{"compound": "free-standing α-Al2O3(0001) slab (corundum, R-3c) with 8 cation layers", "system": "indices based on a 4.8 × 4.8 × 13.0 Å unit cell, F substituted for 1 O per 20 Å² on each face, 2 F per O removed", "method": "r2SCAN+rVV10", "remark": "not checked against measurements", "mean bond distance for surface fluorine with 1 nearest-neighbour cation [Å]": 1.63, "average net Bader charge of F with 1 cation neighbor at the surface [e]": -0.83, "⟨dM–F⟩ for surface μ_3-F [Å]": 1.95, "⟨q_Bader⟩ of surface F_3c [e]": -0.91, "⟨dM–O⟩ for surface μ_3-O [Å]": 1.80, "⟨q_Bader⟩ of surface O_3c [e]": -1.65}
{"compound": "freestanding (110)-oriented monoclinic ZrO2 (P21/c) thin film with a thickness of 8 cation layers", "system": "3 O per face in a 39 Å² surface unit cell, each replaced with 2 F", "method": "r2SCAN+rVV10", "remark": "not checked against measurements", "mean bond distance for surface fluorine with 1 nearest-neighbour cation [Å]": 1.88, "average net Bader charge of F with 1 cation neighbor at the surface [e]": -0.65, "⟨dM–F⟩ for surface μ_2-F [Å]": 2.17, "⟨q_Bader⟩ of surface F_2c [e]": -0.76, "⟨dM–O⟩ for surface μ_3-O [Å]": 2.09, "⟨q_Bader⟩ of surface O_3c [e]": -1.28}
{"compound": "a free-standing (010) film of 6 cation layers cut from monoclinic (P21/c) HfO2", "system": "with 2 HF taken up on each face per 26 Å² cell", "method": "r2SCAN+rVV10", "remark": "not checked against measurements", "mean bond distance for surface fluorine with 1 nearest-neighbour cation [Å]": 1.98, "average net Bader charge of F with 1 cation neighbor at the surface [e]": -0.74, "⟨dM–F⟩ for surface μ_2-F [Å]": 2.11, "⟨q_Bader⟩ of surface F_2c [e]": -0.75, "⟨dM–O⟩ for surface μ_3-O [Å]": 2.09, "⟨q_Bader⟩ of surface O_3c [e]": -1.30}
{"compound": "free-standing (011) slab of polar orthorhombic (Pca21) Hf0.5Zr0.5O2 with 8 cation layers", "system": "c-axis polarization, alternating hafnium and zirconium planes, HF uptake of 1 per 37 Å² per side", "method": "r2SCAN+rVV10", "remark": "not checked against measurements; it may have no barrier to the lower form; only metastable", "mean bond length of F bound to 1 cation (at the polarization's negative face) [Å]": 1.91, "mean Bader charge of F bound to 1 cation (at the polarization's negative face) [e]": -0.69, "average bond length of 2-fold coordinated O at the negative polar surface [Å]": 2.02, "average Bader charge of 2-fold cation-coordinated oxygen at the negatively polarized surface [e]": -1.26, "average bond length of 3-fold coordinated O at the negative polar surface [Å]": 2.09, "average Bader charge of 3-fold cation-coordinated oxygen at the negatively polarized surface [e]": -1.30}